First-principles data

HSE06 hybrid DFT run on NbGaF6, thin film exposing the (001) face, ≈13-Å-thick layer, indices in the ordered crystal's lattice basis finished: E_vac − E_CBM = 4.11 eV
r2SCAN+D3(BJ) run on WMoSSe3 (Pmc21, orthorhombic), nanosheet, 3-layer stack (remark: doubtful) finished: E_vac − E_CBM = 4.60 eV
HISS run on Na3LaCl6 (R-3, rhombohedral), (11-20) facet, 10.5-Å-thick slab finished: E_vac − E_CBM = 2.07 eV
DFT (PBEsol) run on germanium diarsenide (GeAs2), nanosheet finished: E_vac − E_CBM = 3.98 eV
HSE06 hybrid DFT run on Gadox (GOS), (10-11) facet, 8.9-Å-thick slab finished: E_vac − E_CBM = 1.42 eV
MS0 run on BaCdOPo (P63mc), (11-20) surface, 11.1 Å film finished: E_vac − E_CBM = 2.85 eV
MS0 run on Cu2SiS3 (Imm2, orthorhombic), (010) facet, 10.8-Å-thick slab finished: E_vac − E_CBM = 3.95 eV
SCAN run on Al2GeTe (I-42d, tetragonal), (110) facet, 14.8-Å-thick slab finished: E_vac − E_CBM = 4.35 eV
DFT (PBEsol) run on Cu2Ge3O8 (C2/m), (110) surface, 9.7 Å film (remark: not the ground state) finished: E_vac − E_CBM = 6.26 eV
HSE06 hybrid DFT run on Li2SrSnSe4 (I-42m), (100) surface, 10.5 Å film finished: E_vac − E_CBM = 3.88 eV
HISS run on CaPb2O2Cl2, nanosheet finished: E_vac − E_CBM = 2.65 eV
MS1 run on MgVO3 (Cmcm, orthorhombic), (010) facet, 20.3-Å-thick slab finished: E_vac − E_CBM = 3.49 eV
DFT (PBEsol) run on LiLuTe2 (R-3m, rhombohedral), (11-20) facet, 10.5-Å-thick slab finished: E_vac − E_CBM = 3.79 eV
HSE06 hybrid DFT run on Ga2TeS, neutral S vacancy in a sheet, 32-atom cell finished: E_vac − E_CBM = 4.44 eV
DFT (PBEsol) run on KAuCl2 (C2/m), (100) surface, 12.2 Å film finished: E_vac − E_CBM = 2.70 eV
DFT (PBEsol) run on orthorhombic ZnGeN2 (Pna21), (010) surface, 12.8 Å film finished: E_vac − E_CBM = 4.46 eV